r2SCAN predicts that Al at the Si position next to O at the C position in 4H-SiC in P63mc (polytype 4H, defect charge -1, positions: Si (4-fold C coordination, 1.88-1.89 Å) and C (4-fold Si coordination, 1.88-1.90 Å)) (remark: such values missed their lab check) has a C 1s binding energy shift relative to defect-free bulk in the initial-state approximation (single atom 2.2 Å from the defect centre) of -1.09 eV, a mean initial-state C 1s binding energy shift of 2 atoms at 2.6 Å from the defect centre, relative to the pristine crystal of -0.93 eV, a C 1s binding energy shift relative to defect-free bulk in the initial-state approximation (single atom 2.8 Å from the defect centre) of -0.30 eV, a C 1s binding energy shift relative to defect-free bulk in the initial-state approximation (single atom 3.0 Å from the defect centre) of -0.42 eV, a C 1s binding energy shift relative to defect-free bulk in the initial-state approximation (single atom 3.5 Å from the defect centre) of -0.33 eV and a C 1s binding energy shift relative to defect-free bulk in the initial-state approximation (single atom 3.6 Å from the defect centre) of -0.54 eV.